Compound & Space group & Case & Functional & Remark & Result \\
\hline
bixbyite In$_2$O$_3$ & - & substitutional Os impurity at the In site (Os$_{In}$), most favourable atomic arrangement for each defect charge & DD-r2SCAN & not checked against measurements & relaxation volume (charge +1, Fermi level at the valence band top) -4.7 Å³; relaxation volume (charge +1, Fermi level at the conduction band bottom) 1.0 Å³ \\
α-Al$_2$O$_3$ & R$\bar{3}$c, #167 & H in an interstitial position (H$_{i}$), most favourable atomic arrangement for each defect charge & r2SCAN meta-GGA & not checked against measurements & relaxation volume (charge +1, Fermi level at the valence band top) 3.2 Å³; relaxation volume (charge +1, Fermi level at the conduction band bottom) 11.2 Å³; slope of the formation energy with tensile biaxial strain in the (001) plane (charge +1, Fermi level at the valence band top) 19 meV/%; slope of the formation energy with tensile strain under uniaxial stress along [100] (charge +1, Fermi level at the valence band top, minimum over orientations) -23 meV/%; slope of the formation energy with tensile strain under uniaxial stress along [100] (charge +1, Fermi level at the valence band top, maximum over orientations) 29 meV/% \\